Simulation summary

wurtzite GaN with Gd on 33.3% of the cation sites, stress-free, one quasi-random Ga32Gd16N48 cell / r2SCAN+rVV10 (remark: this method missed its lab check) / optical permittivity perpendicular to c: 6.27 / optical permittivity along c: 6.29
a-InGaZnO4 at a low density of 5.24 g/cm³, Zn atom (bonded to 4 O; 3.01 Å from the defect) at interstitial H (charge -1; as H on metal; nearest metals In at 1.8 Å, In at 1.9 Å, Zn at 2.8 Å, Zn at 3.0 Å and Zn at 3.3 Å) / DFT-r2SCAN (remark: such values missed their lab check; a learned potential made the glass; usually not the lowest form at this charge; includes a lasting rearrangement of the glass) / quadrupole coupling C_Q of ⁶⁷Zn: -43.8 MHz / field-gradient asymmetry η: 0.80
the gas-phase dissociative ionization e⁻ + InBr3(CO) → InBr2(CO) + Br⁺ + 2 e⁻ / B2GP-PLYP-D3(BJ)//ωB97X-D3(BJ) (remark: not checked against measurements) / thermochemical threshold energy at 0 K: 14.93 eV
gaseous SnCl2(OiPr), name: dichloro(isopropoxo)tin / ωB97X-D3(BJ) / Hirshfeld charge on the Sn atom: 0.53 e / least positive Hirshfeld charge on one Cl atom: -0.20 e / most positive Hirshfeld charge on one Cl atom: -0.18 e / Hirshfeld charge on the isopropoxo ligand: -0.15 e / Hirshfeld spin population on the Sn atom: 0.56 / lowest Hirshfeld spin population on one Cl atom: 0.13
Y3Zn11 (Immm), r2SCAN structure, axes a < b < c / DFT-r2SCAN / ballistic conductance per area (across the (001) plane): 0.410 ×10¹⁵ S/m² / ballistic conductance per area (across the (100) plane): 0.570 ×10¹⁵ S/m² / ballistic conductance per area (across the (010) plane): 0.386 ×10¹⁵ S/m² / ballistic conductance per area (across the (110) plane): 0.547 ×10¹⁵ S/m² / ballistic conductance per area (across the (101) plane): 0.560 ×10¹⁵ S/m² / ballistic conductance per area (across the (011) plane): 0.410 ×10¹⁵ S/m²
individual Mo adatom at the Ru(0001) B-step with triangular microfacets / transition-state theory on RPBE with PBEsol's prefactor (remark: the same calculation in r2SCAN+rVV10 missed its lab check on barriers) / rate per path of hopping on the terrace (25 °C): 2200 s⁻¹ / rate per path of hopping on the terrace (100 °C): 150000 s⁻¹ / rate per path of hopping on the terrace (250 °C): 1.9e+07 s⁻¹ / rate per path of hopping on the terrace (400 °C): 2.8e+08 s⁻¹
alpha-quartz SiO2 (P3221), interstitial Si, in its lowest form at each charge / DFT-HSE06 (remark: a doubtful state; the supercell may bias an open shell's anisotropy; depends on the cell's size; not checked against measurements) / transition level above the valence band top at a hydrostatic volume change of -1.5% (+2/+1): 3.869 eV / transition level above the valence band top at a hydrostatic volume change of +1.5% (+2/+1): 3.784 eV / transition level above the valence band top at -2% biaxial strain in the (001) plane (+2/+1): 3.933 eV / transition level above the valence band top at -1% strain under uniaxial stress along [100] in the most favourable orientation (+2/+1): 3.833 eV / transition level above the valence band top at +1% strain under uniaxial stress along [100] in the most favourable orientation (+2/+1): 3.821 eV
polar Pca2₁ orthorhombic HfO2, (001) thin film, -2% biaxial misfit strain, collective polarization reversal with the roles of the polar and spacer layers interchanged / DFT-PBEsol (remark: the same calculation in r2SCAN+rVV10 missed its lab check; real films switch at far lower fields) / intrinsic coercive field from the path's steepest slope (forward): 20.7 MV/cm / intrinsic coercive field from the path's steepest slope (backward): 20.2 MV/cm
dissociation step *RhCl(PF3) → *RhCl + *PF3 on O/Rh(111) with 6.0 O atoms per nm² already on the surface, in-plane cell area 1.01 nm² / rev-vdW-DF2 (remark: this method puts whole depositions too far uphill) / reaction energy (each species adsorbed separately): -0.47 eV
amorphous Al2O3, one Ar atom, at one cell's bottleneck, centred 2.03 Å from the nearest atom of the undisturbed glass, closest contact Ar to Al 2.37 Å / PBE0-D3(BJ) on r2SCAN+rVV10 geometries (remark: not checked against measurements; a learned potential made the glass; bonds of the glass change; the gas only turns or shifts at the saddle) / barrier to permeation (highest point of the easiest path through the glass, relative to the free gas): 4.65 eV / barrier to diffusion (highest point of the easiest path through the glass, relative to the lowest site): 2.94 eV
the gas-phase dissociation SiHFI2⁻ → SiHFI⁻ + I / ωB97M-V//ωB97X-D3(BJ) (remark: not checked against measurements) / dissociation energy at 0 K: 1.81 eV
MoCl4* + SiCl3* -> MoCl3* + SiCl4* on Si-terminated Mo3Si (110) / r2SCAN+rVV10//rev-vdW-DF2 (remark: the same calculation in rev-vdW-DF2 missed its lab check; further bonds break past the saddle) / activation barrier from the separately adsorbed reactants: 1.20 eV